Simulation summary

According to PBE0-D3(BJ) on r2SCAN+rVV10 geometries, the reaction Si-O + H2O → Si-OH + H-O of one molecule with one Si-O bond in regular-density glassy SiO2 (structure created by bond switching) (at one 1.62 Å bond picked as typical, with the attacked Si bonded to 4 O, and the leaving O to 2 Si at an angle of 157° to the bond) (remark: barely checked against measurements; the glass is a bond-switching model; probably about 0.2 eV too low, to judge by coupled cluster on molecules) has a ΔE‡ (relative to the separated gas molecule and glass) of 1.69 eV and an energy barrier relative to the most stable pre-reaction complex at the bond of 1.99 eV.